Simulation summary

| crystal | symmetry | functional | result |
|---|---|---|---|
| AlCuHg2S4 | I-4 | r2SCAN | modulus of rigidity (G) 23.9 GPa; Young's modulus 64.4 GPa; negative ratio of transverse to axial strain 0.35; D_calc 5.90 g/cm³; bulk modulus 71.0 GPa; universal anisotropy index A^U 0.95 |
| AsNa3OS3 | Cmc2_1 | r2SCAN | energy offset between the first and second valence bands 0.00 eV |
| As2HoO8Rb3 | P-3m1 | r2SCAN | effective mass of conduction electrons within the a–b plane 0.43 m₀; effective electron mass in the c direction 0.48 m₀ |
| Br3SmTb | C2/m | r2SCAN+rVV10 | E_f -1.8 eV atom⁻¹ |
| Al4Ca2Ir3Zn | P-4m2 | r2SCAN | Bader partial charge averaged over Ca sites 1.42 e; Bader partial charge averaged over Ir sites -3.14 e; Bader partial charge averaged over Zn sites -0.50 e; Bader partial charge averaged over Al sites 1.77 e |
| Eu3GaP3 | Cmce | r2SCAN+rVV10 | ε1 at 633 nm 8.6; Im(ε) at 633 nm 5.1 |
| ZrPtIn5 | P4/mmm | r2SCAN | Fermi-level DOS projected onto Zr 4d orbitals (per eV per Zr atom) 0.91; Fermi-level DOS projected onto Pt 5d orbitals (per eV per Pt atom) 0.17; Fermi-level DOS projected onto In 5s orbitals (per eV per In atom) 0.094; Fermi-level DOS projected onto In 5p orbitals (per eV per In atom) 0.21 |
| AuSbSe | C2/c | r2SCAN+rVV10 | selenium 4p occupation number per atom 4.5; Se 4p-band center vs. VBM (occupied states) -3.37 eV |
| Ba2LaNbO6 | Pn-3 | HSE06 | computed band gap 4.6 eV |
| Co5Pt4 | I4/mmm | r2SCAN | density of states at the Fermi energy including spin-orbit interaction 0.80 per eV per atom; spin-orbit-corrected cohesive energy E_coh 4.96 eV atom⁻¹ |
| K4O6Os | R-3c | HSE06 | computed band gap 2.8 eV |
| C15H17ClN2 | P-1 | HSE06 | computed direct band gap 4.43 eV; computed band-gap energy (incl. SOC) 4.42 eV |